First-principles data

Task: estimate the RPBE//r2SCAN+rVV10 result for the etch step (*NH)SiF2(CH3) + HF(g) + NH3(g) → *NH2 + NH3(g) + SiF3(CH3)(g) (HF breaking the last Si-N back bond, with NH3 as the proton's relay) on α-cristobalite SiO₂(101) surface with 4.9 single silanols/nm² (1.63 nm² cell) (remark: r2SCAN+rVV10 missed its lab check on barriers; a better way to the gas may need less; a lower path may exist; a proton is already shared or passed in the adsorbed state).
Answer: maximum energy increase from any state to any later state along the reaction path, counting desorption 0.53 eV